Computed values

Ti2MoCo in P4/mmm was studied in r2SCAN, where its ωp equals 4.34 eV, its root-mean-square Fermi velocity equals 3.67 ×10⁵ m/s, its interconnect figure of merit ρλ equals 10.4 ×10⁻¹⁶ Ω m², its minimum plasma frequency equals 2.71 eV, its Drude plasma energy (maximum over directions) equals 4.95 eV and its ρ × λ (best axis) equals 7.83 ×10⁻¹⁶ Ω m².